Computed values

| Crystal | Symmetry | Case | Functional | Remark | Calculated E$_g$^dir [eV] | expt. |
|---|---|---|---|---|---|---|
| ordered Cd$_{0.25}$Hg$_{0.75}$Te | No. 160 | P = 0.5 GPa | HISS | - | 0.581 | - |
| h-magnesium monoxide | - | P = 8 GPa | r²SCAN0 | - | 6.497 | MgO (Fm-3m) at ambient pressure: band gap = 7.7 eV (direct, optical) |
| ordered Ga$_{0.75}$Al$_{0.25}$P$_{0.5}$As$_{0.5}$ | No. 42 | - | HSE06 | - | 2.108 | - |
| BiSrBS$_4$ | No. 12 | biaxial ε$_∥$ = +1.2%, (100) plane | r2SCAN | - | 2.251 | - |
| HgO (mercury oxide) | No. 154 | +2.4% strain applied along the [0001] axis | HSE06+D3 | doubtful: two programs disagree under rVV10 | 2.847 | - |
| Pb2MgSnSe4 | P2/m | +1.5% uniaxial strain along [010] | HISS | - | 0.280 | - |
| Zn$_2$SrTeO$_6$ | No. 148 | - | PBEsol | - | 2.415 | - |
| MgZnSi2Sb3P | P1 | -1.6% uniaxial strain along [001] | revTPSS | - | 0.660 | - |